Task: estimate the optB88-vdW result for AgCuAlGaSe4 (space group Pm, No. 6) (remark: doubtful: it includes the strain energy of another functional's geometry).
Answer: enthalpy of mixing ΔH_mix from the Amm2 end members AgCuAl2Se4 and AgCuGa2Se4 1.078 meV atom⁻¹